Within r2SCAN meta-GGA, tetragonal LiPt3 (I4/mmm) is found to have a volume of 14.4 Å³/atom.